| Compound | Symmetry | Case | Functional | Remark | Result |
|---|---|---|---|---|---|
| wurtzite aluminum nitride | - | rhenium replacing aluminum (Re(Al)), lowest-energy structure taken separately for each charge | HSE06 | not checked against measurements | ε(+1/0) − E_VBM at ΔV/V = -1.5% (hydrostatic) 3.192 eV; ε(+1/0) − E_VBM at ΔV/V = +1.5% (hydrostatic) 3.192 eV; Fermi level above E_V at which the stable charge state changes between +1 and 0, with -2% biaxial strain in the (001) plane 3.358 eV; Fermi level above E_V at which the stable charge state changes between +1 and 0, with +2% biaxial strain in the (001) plane 3.023 eV; (+1/0) charge transition level above the VBM at -1% strain under uniaxial stress along [100], most favorable defect orientation 3.238 eV; (+1/0) charge transition level above the VBM at +1% strain under uniaxial stress along [100], most favorable defect orientation 3.171 eV |
| c-indium(III) oxide | - | nitrogen-fluorine pair (N(O)–F(O)), lowest-energy structure taken separately for each charge | HSE06 | the supercell may bias an open shell's anisotropy; its two charges lie on unlike sites or axes; not checked against measurements | ε(+1/0) − E_VBM at ΔV/V = -1.5% (hydrostatic) 1.347 eV; ε(+1/0) − E_VBM at ΔV/V = +1.5% (hydrostatic) 1.365 eV; (+1/0) charge transition level above the VBM at +1% strain under uniaxial stress along [110], most favorable defect orientation 1.383 eV |
| diamond cubic silicon | Fd-3m | gallium-boron pair (Ga(Si)–B(Si)), lowest-energy structure taken separately for each charge | HSE06 | the pair may not be bound | ε(-1/-2) − E_VBM at ΔV/V = -1.5% (hydrostatic) 0.415 eV; ε(-1/-2) − E_VBM at ΔV/V = +1.5% (hydrostatic) 0.443 eV; thermodynamic transition level -1/-2 above the valence band edge for -2% biaxial strain on (001), in the most stable defect orientation 0.351 eV; thermodynamic transition level -1/-2 above the valence band edge for +2% biaxial strain on (001), in the most stable defect orientation 0.312 eV; (-1/-2) charge transition level above the VBM at -1% strain under uniaxial stress along [110], most favorable defect orientation 0.373 eV; (-1/-2) charge transition level above the VBM at +1% strain under uniaxial stress along [110], most favorable defect orientation 0.409 eV |
| wurtzite gallium nitride | - | antimony replacing gallium (Sb(Ga)), lowest-energy structure taken separately for each charge | HSE06 | not checked against measurements | ε(+2/+1) − E_VBM at ΔV/V = -1.5% (hydrostatic) 2.582 eV; ε(+2/+1) − E_VBM at ΔV/V = +1.5% (hydrostatic) 2.483 eV; Fermi level above E_V at which the stable charge state changes between +2 and +1, with -2% biaxial strain in the (001) plane 2.467 eV; Fermi level above E_V at which the stable charge state changes between +2 and +1, with +2% biaxial strain in the (001) plane 2.354 eV; ε(+2/+1) − E_VBM under [100] uniaxial stress at -1% strain 2.487 eV; ε(+2/+1) − E_VBM under [100] uniaxial stress at +1% strain 2.486 eV |
| beta-Si3N4 | P63/m | Al on Si's site next to a vacancy of N, in its lowest form at each charge | HSE06 | not checked against measurements | ε(+2/0) − E_VBM at ΔV/V = -1.5% (hydrostatic) 0.819 eV; ε(+2/0) − E_VBM at ΔV/V = +1.5% (hydrostatic) 1.057 eV; Fermi level above E_V at which the stable charge state changes between +2 and 0, with -2% biaxial strain in the (001) plane 0.563 eV; Fermi level above E_V at which the stable charge state changes between +2 and 0, with +2% biaxial strain in the (001) plane 1.340 eV; (+2/0) charge transition level above the VBM at -1% strain under uniaxial stress along [100], most favorable defect orientation 0.889 eV; (+2/0) charge transition level above the VBM at +1% strain under uniaxial stress along [100], most favorable defect orientation 1.002 eV |
| c-boron nitride | - | antisite nitrogen on the boron sublattice (N(B)), lowest-energy structure taken separately for each charge | HSE06 | not checked against measurements | ε(+2/+1) − E_VBM at ΔV/V = -1.5% (hydrostatic) 1.586 eV; ε(+2/+1) − E_VBM at ΔV/V = +1.5% (hydrostatic) 1.480 eV; thermodynamic transition level +2/+1 above the valence band edge for -2% biaxial strain on (001), in the most stable defect orientation 1.531 eV; thermodynamic transition level +2/+1 above the valence band edge for +2% biaxial strain on (001), in the most stable defect orientation 1.238 eV; (+2/+1) charge transition level above the VBM at -1% strain under uniaxial stress along [110], most favorable defect orientation 1.433 eV; (+2/+1) charge transition level above the VBM at +1% strain under uniaxial stress along [110], most favorable defect orientation 1.383 eV |
| zinc-blende GaP | F-43m | Cu on Ga's site, in its lowest form at each charge | HSE06 | not checked against measurements | ε(0/-1) − E_VBM at ΔV/V = -1.5% (hydrostatic) 0.280 eV; ε(0/-1) − E_VBM at ΔV/V = +1.5% (hydrostatic) 0.284 eV; thermodynamic transition level 0/-1 above the valence band edge for -2% biaxial strain on (001), in the most stable defect orientation 0.277 eV; thermodynamic transition level 0/-1 above the valence band edge for +2% biaxial strain on (001), in the most stable defect orientation 0.096 eV; (0/-1) charge transition level above the VBM at -1% strain under uniaxial stress along [110], most favorable defect orientation 0.199 eV; (0/-1) charge transition level above the VBM at +1% strain under uniaxial stress along [110], most favorable defect orientation 0.267 eV |
| B4 zinc oxide | - | vacancy-silicon pair (Va(Zn)–Si(Zn)), lowest-energy structure taken separately for each charge | HSE06 | its two charges lie on unlike sites or axes; not checked against measurements | ε(+2/+1) − E_VBM at ΔV/V = -1.5% (hydrostatic) 0.037 eV; ε(+2/+1) − E_VBM at ΔV/V = +1.5% (hydrostatic) 0.135 eV; Fermi level above E_V at which the stable charge state changes between +2 and +1, with -2% biaxial strain in the (001) plane 0.130 eV; Fermi level above E_V at which the stable charge state changes between +2 and +1, with +2% biaxial strain in the (001) plane 0.041 eV; (+2/+1) charge transition level above the VBM at -1% strain under uniaxial stress along [100], most favorable defect orientation 0.058 eV; (+2/+1) charge transition level above the VBM at +1% strain under uniaxial stress along [100], most favorable defect orientation 0.047 eV |